DFT results

YPdAu4 (space group F-43m)
functional: hybrid DFT (HSE06)
density of states within about 0.2 eV of the Fermi energy: 0.480 states/eV per atom
energy relative to the R3m phase: 54.33 meV per atom

aluminium (Al) (space group Pm-3n, cubic)
functional: WC
density of states within about 0.2 eV of the Fermi energy: 0.395 states/eV per atom

CuTi2Sb3 (space group P-4m2), +3.6% shear strain between [100] and [001]
functional: mBEEF
density of states within about 0.2 eV of the Fermi energy: 0.724 states/eV per atom

ordered Ta0.5Nb0.5VSe3 (space group R3, rhombohedral)
functional: DFT (r2SCAN)
density of states within about 0.2 eV of the Fermi energy: 0.584 states/eV per atom
spin polarisation near the Fermi level: -4.83 %
largest atomic spin magnetic moment: 1.981 μ_B

ScHfGa (space group P4/nmm), on the lattice of ScHfSn
functional: DFT (r2SCAN)
density of states within about 0.2 eV of the Fermi energy: 0.802 states/eV per atom

Hf3VC3N (space group Cm, monoclinic), same cell size and shape as Ti3VC3N
functional: SG4
density of states within about 0.2 eV of the Fermi energy: 0.213 states/eV per atom

Zn7Cu (space group Fmmm, orthorhombic), -4.5% (010) biaxial strain
functional: DFT-PBEsol
remark: doubtful: the k-mesh, or the interpolation on it, may be too coarse
density of states within about 0.2 eV of the Fermi energy: 0.267 states/eV per atom

WCrOs (space group Imma), on the lattice of WCrFe
functional: DFT-PBEsol
density of states within about 0.2 eV of the Fermi energy: 0.770 states/eV per atom

ReSSe (space group R3m, rhombohedral)
functional: optB88-vdW
density of states within about 0.2 eV of the Fermi energy: 0.975 states/eV per atom
average band velocity magnitude at E_F: 2.418 10⁵ m/s

KMn2S2 (space group I4/mmm)
functional: DFT (LDA)
remark: doubtful
density of states within about 0.2 eV of the Fermi energy: 0.595 states/eV per atom
spin polarisation near the Fermi level: 26.34 %

HfNb3Si2Ge2 (space group Pm, monoclinic)
functional: DFT-PBEsol
density of states within about 0.2 eV of the Fermi energy: 0.570 states/eV per atom

Hf2ZrTiSi4 (space group Pm), -3% uniaxial strain along [100]
functional: revTPSS
density of states within about 0.2 eV of the Fermi energy: 0.249 states/eV per atom

Y5SbBi4 (space group I4/m, tetragonal)
functional: DFT (r2SCAN)
density of states within about 0.2 eV of the Fermi energy: 0.115 states/eV per atom

Ir7In (space group Fm-3m, cubic)
functional: DFT-PBEsol
remark: doubtful
density of states within about 0.2 eV of the Fermi energy: 0.770 states/eV per atom

Ni3CoInBi (space group P-6m2, hexagonal)
functional: DFT (LDA)
density of states within about 0.2 eV of the Fermi energy: 0.758 states/eV per atom

ScAuIn (space group P-62m, hexagonal)
functional: DFT-PBEsol
density of states within about 0.2 eV of the Fermi energy: 0.319 states/eV per atom
VRH shear modulus G: 54.75 GPa
Hill-averaged Young's modulus: 140.1 GPa
elastic stiffness c11: 192.1 GPa
elastic stiffness c12: 73.18 GPa
elastic stiffness c13: 80.10 GPa

NiTa2Ge2 (space group C2/m)
functional: vdW-DF3-opt2
density of states within about 0.2 eV of the Fermi energy: 0.261 states/eV per atom

BaGe5 (space group P6/mmm, hexagonal)
functional: WC
remark: doubtful
density of states within about 0.2 eV of the Fermi energy: 0.324 states/eV per atom

Mg2Au5P2 (space group P4/mmm), on the lattice of Mg2Pd5P2
functional: r²SCAN+rVV10
density of states within about 0.2 eV of the Fermi energy: 0.199 states/eV per atom

CaPt2GaSn (space group P4/nmm)
functional: SCAN
density of states within about 0.2 eV of the Fermi energy: 0.524 states/eV per atom

Ta3Sn (space group Pm-3n, cubic)
functional: MVS
density of states within about 0.2 eV of the Fermi energy: 0.899 states/eV per atom

CuHf (space group Pm-3m)
functional: DFT (r2SCAN)
density of states within about 0.2 eV of the Fermi energy: 1.526 states/eV per atom
average band velocity magnitude at E_F: 2.503 10⁵ m/s
VRH shear modulus G: 19.37 GPa
Hill-averaged Young's modulus: 55.56 GPa
elastic stiffness c11: 150.5 GPa
elastic stiffness c12: 134.5 GPa

CoAu5Ga2Bi2 (space group P3m1, trigonal)
functional: OFR2
density of states within about 0.2 eV of the Fermi energy: 0.438 states/eV per atom

TaFeCo4 (space group F-43m, cubic), same cell size and shape as HfFeCo4
functional: DFT (r2SCAN)
density of states within about 0.2 eV of the Fermi energy: 0.943 states/eV per atom
spin polarisation near the Fermi level: -59.69 %
largest atomic spin magnetic moment: 3.063 μ_B

PbHgSe2 (space group Amm2), at 1 GPa
functional: hybrid DFT (HSE06)
density of states within about 0.2 eV of the Fermi energy: 0.150 states/eV per atom
average band velocity magnitude at E_F: 5.609 10⁵ m/s

ZrPt3 (space group I4/mmm, tetragonal), same cell size and shape as ZrAl3
functional: hybrid DFT (HSE06)
density of states within about 0.2 eV of the Fermi energy: 0.308 states/eV per atom
average band velocity magnitude at E_F: 7.271 10⁵ m/s

SnGeCSi5 (space group P222, orthorhombic), uniaxial strain ∥ [001]: -3%
functional: DFT-PBEsol
density of states within about 0.2 eV of the Fermi energy: 0.169 states/eV per atom
strain energy E_s: 5.174 meV per atom
axial stress under uniaxial loading (tensile positive): -2.749 GPa

Mg3Pd4Ga2 (space group P-3m1, trigonal), +2.4% biaxial strain in (0001), no Poisson relaxation
functional: optB86b-vdW
remark: doubtful
density of states within about 0.2 eV of the Fermi energy: 0.376 states/eV per atom

mercury(II) telluride (HgTe) (space group P6_3/mmc, hexagonal), under 2 GPa
functional: HISS
remark: doubtful: it relaxed to a cell whose proportions differ from the given one's by over 8%
density of states within about 0.2 eV of the Fermi energy: 0.147 states/eV per atom

MgCo4Ga3 (space group P4/mmm)
functional: hybrid DFT (HSE06)
density of states within about 0.2 eV of the Fermi energy: 0.175 states/eV per atom
VRH shear modulus G: 114.3 GPa
Hill-averaged Young's modulus: 282.3 GPa
elastic stiffness c11: 339.7 GPa
elastic stiffness c12: 83.22 GPa
elastic stiffness c13: 112.7 GPa

Sc2TaCo (space group Imm2, orthorhombic)
functional: hybrid DFT (HSE06)
density of states within about 0.2 eV of the Fermi energy: 0.453 states/eV per atom
average band velocity magnitude at E_F: 4.535 10⁵ m/s
VRH shear modulus G: 67.74 GPa
Hill-averaged Young's modulus: 168.3 GPa
ν (Hill average): 0.243
polycrystalline longitudinal elastic wave velocity v_l: 5.140 km s⁻¹

ordered Sn0.5Ge0.125Si0.375 (space group P3m1, trigonal)
functional: vdW-DF3-opt1
density of states within about 0.2 eV of the Fermi energy: 0.265 states/eV per atom